Calculated properties

zinc tungstate (space group P2/c), Si_Zn defect, 1 in 4 by r2SCAN+rVV10 → net spin magnetic moment per cell 2 μ_B, largest atomic spin magnetic moment 0.411 μ_B
Sc5Al3N8 (space group P4mm), neutral Sc vacancy (site 3 of 4), 32-atom cell by PBEsol (remark: doubtful) → net spin magnetic moment per cell 0.111 μ_B, largest atomic spin magnetic moment 0.069 μ_B
indium gallium fluoride (InGaF6) (space group R-3), Cd_In defect, 1 in 4 by r2SCAN → net spin magnetic moment per cell 1 μ_B, largest atomic spin magnetic moment 0.175 μ_B
magnesium manganese sulfide (Mg5MnS6) (space group C2/m), Fe_Mn defect, 1 in 4 by r2SCAN+rVV10 → net spin magnetic moment per cell 19 μ_B, largest atomic spin magnetic moment 4.499 μ_B
rhombohedral bismuth ferrite, Mn_Bi defect, 1 in 6 by r2SCAN+rVV10 → net spin magnetic moment per cell 4 μ_B, largest atomic spin magnetic moment 3.894 μ_B
hexagonal gadolinium oxide (space group P-3m1), Mo_Gd defect, 1 in 12 by PBEsol → net spin magnetic moment per cell 80 μ_B, largest atomic spin magnetic moment 6.850 μ_B
Ga2SeS, V_Ga^{0} defect (next to 1 Ga, 2 S and 1 Se) in a sheet, 32-atom cell by PBEsol+D3 (remark: doubtful) → net spin magnetic moment per cell 0.002 μ_B, largest atomic spin magnetic moment 0.000 μ_B
Hf2Zr2SSe7 (space group P3m1), V_S^{0} defect, 48-atom cell by r2SCAN+rVV10 (remark: doubtful: the moment doesn't fit the electron count, so bands are partly filled on this k-mesh) → net spin magnetic moment per cell 1.778 μ_B, largest atomic spin magnetic moment 0.238 μ_B
rubidium lanthanum thallium iodide (RbLaTl2I6) (space group R3), Pb_Tl defect (site 1 of 2), 1 in 6 by PBEsol+D3(BJ) → net spin magnetic moment per cell 1 μ_B, largest atomic spin magnetic moment 0.448 μ_B
barium bismuth sulfide (Ba4Bi2S) (space group C2/m), V_S^{0} defect, 28-atom cell by PBEsol (remark: doubtful: the moment doesn't fit the electron count, so bands are partly filled on this k-mesh) → net spin magnetic moment per cell 1.665 μ_B, largest atomic spin magnetic moment 0.050 μ_B
In4Al3As6Sb (space group Cm), V_As^{0} defect (site 2 of 6), 42-atom cell by HSE06 (remark: doubtful) → net spin magnetic moment per cell 0.500 μ_B, largest atomic spin magnetic moment 0.077 μ_B
red lead (space group Pbam), Bi_Pb defect (site 1 of 2), 1 in 12 by r2SCAN → net spin magnetic moment per cell 1 μ_B, largest atomic spin magnetic moment 0.166 μ_B
In5AlP5Sb (space group P3m1), neutral Al vacancy, 48-atom cell by r2SCAN+D3(BJ)-ATM (remark: doubtful: the moment doesn't fit the electron count, so bands are partly filled on this k-mesh) → net spin magnetic moment per cell 1.444 μ_B, largest atomic spin magnetic moment 0.366 μ_B
KNa2VO4 (space group I-42m), Hg substituting for Na, 1 in 8 by PBEsol+U → net spin magnetic moment per cell 1 μ_B, largest atomic spin magnetic moment 0.357 μ_B
MnRh2S4 (space group I41/amd), Cu substituting for Mn, 1 in 4 by PBEsol+SOC → net spin magnetic moment per cell 4.005 μ_B, largest atomic spin magnetic moment 3.894 μ_B, maximum absolute local orbital moment 0.017 μ_B
Cu2CdGeTe4 (space group I-42m), Mn_Cd defect, 1 in 5 by r2SCAN+rVV10 → net spin magnetic moment per cell 5 μ_B, largest atomic spin magnetic moment 4.520 μ_B
lithium mercury aluminum selenide (LiHg2AlSe4) (space group I-4), Ag_Hg defect (site 1 of 2), 1 in 10 by AM05 (remark: doubtful) → net spin magnetic moment per cell 0.002 μ_B, largest atomic spin magnetic moment 0.000 μ_B
HfZrS2Se2 (space group P3m1), Cl_S defect (site 3 of 4), 1 in 12 by r2SCAN+D3(BJ) (remark: doubtful: the moment doesn't fit the electron count, so bands are partly filled on this k-mesh) → net spin magnetic moment per cell 0.619 μ_B, largest atomic spin magnetic moment 0.111 μ_B
wolframite-type indium vanadate (space group P2/c), Zr_V defect, 1 in 4 by r2SCAN → net spin magnetic moment per cell 1 μ_B, largest atomic spin magnetic moment 0.423 μ_B
radium indium phosphide (RaIn2P2) (space group P6_3/mmc), V_In^{0} defect, 30-atom cell by r2SCAN → net spin magnetic moment per cell 1 μ_B, largest atomic spin magnetic moment 0.129 μ_B
CrSeI (space group P2_1/m), S_Se defect, 1 in 8 by r2SCAN+rVV10 → net spin magnetic moment per cell 24 μ_B, largest atomic spin magnetic moment 3.095 μ_B
Sc2Zn3O6 (space group R3m), neutral Zn vacancy (site 3 of 3), 44-atom cell by r2SCAN → net spin magnetic moment per cell 2 μ_B, largest atomic spin magnetic moment 0.398 μ_B
lanthanum tantalum oxide (LaTa3O9) (space group Pnma), Ta_La^{0} defect, 52-atom cell by optB88-vdW (remark: doubtful: the moment doesn't fit the electron count, so bands are partly filled on this k-mesh) → net spin magnetic moment per cell 1.049 μ_B, largest atomic spin magnetic moment 0.789 μ_B
Mg2Cd3S4Se (space group R3m), Mn_Cd defect (site 3 of 3), 8.33% Mn by SCAN+rVV10 → net spin magnetic moment per cell 4.999 μ_B, largest atomic spin magnetic moment 4.403 μ_B